Calculations on the gas-phase reaction Al(MeCp)I2 → AlHI2 + cyclo[C(CH2)CHCHCHCH] with transition-state theory on r2SCAN-D4//PBE0-D3(BJ) with Lindemann falloff (remark: the same calculation in ωB97M-V missed its lab check on main-group rates; the saddle lies below the separated products; a bond opens before this saddle, over an unknown barrier) yield a log10 of an upper bound on the rate constant in s⁻¹ (300 °C, in 100 Pa of N2) of -4.7. Calculations on the gas-phase reaction RuO2 → RuO + O with a collision-limit estimate on PBE0-D3(BJ) with Lindemann falloff (remark: not checked against measurements; spin-orbit coupling is treated only roughly; the products need a change of spin) yield a log10 of an upper bound on the rate constant in s⁻¹ (300 °C, in 100 Pa of N2) of -34.6. With transition-state theory on CCSD(T)//PBE0-D3(BJ) with Lindemann falloff, we obtain for the gas-phase reaction AlH2(Me-amd) → AlH + HMe-amd (HMe-amd: N,N'-dimethylacetamidine, Me-amd: N,N'-dimethylacetamidinate) (remark: the same calculation in ωB97M-V missed its lab check on main-group rates; the saddle lies below the separated products; a bond opens before this saddle, over an unknown barrier) a log10 of an upper bound on the rate constant in s⁻¹ (300 °C, in 100 Pa of N2) of -11.2. With a collision-limit estimate on ωB97M-V//PBE0-D3(BJ) with Lindemann falloff, we obtain for the gas-phase reaction cyclo[CH2CH2CH2CHCH] → cyclo[CH2CH2CHCHCH] + H (remark: not checked against measurements) a log10 of an upper bound on the rate constant in s⁻¹ (300 °C, in 100 Pa of N2) of -15.1. With a collision-limit estimate on ωB97M-V//PBE0-D3(BJ) with Lindemann falloff, we obtain for the gas-phase reaction SiI3N(CH3)2 → SiI3NCH3 + CH3 (remark: not checked against measurements; a structure keeps a stray imaginary mode) a log10 of an upper bound on the rate constant in s⁻¹ (300 °C, in 100 Pa of N2) of -13.4. Calculations on the gas-phase reaction Hhfac → CF3C(OH)CHCO + CF3 (Hhfac: hexafluoroacetylacetone (enol), hfac: hexafluoroacetylacetonate) with a collision-limit estimate on r2SCAN-D4//PBE0-D3(BJ) with Lindemann falloff (remark: not checked against measurements) yield a log10 of an upper bound on the rate constant in s⁻¹ (300 °C, in 100 Pa of N2) of -10.6. With a collision-limit estimate on CCSD(T)//PBE0-D3(BJ) with Lindemann falloff, we obtain for the gas-phase reaction dmbd → CH3C(CH2)C(CH2)CH2 + H (dmbd: 2,3-dimethylbutadiene) (remark: not checked against measurements) a log10 of an upper bound on the rate constant in s⁻¹ (300 °C, in 100 Pa of N2) of -17.0. Calculations on the gas-phase reaction Ru(CO)4 → Ru(CO)3 + CO with a collision-limit estimate on ωB97M-V//PBE0-D3(BJ) with Lindemann falloff (remark: not checked against measurements) yield a log10 of an upper bound on the rate constant in s⁻¹ (300 °C, in 100 Pa of N2) of 2.4.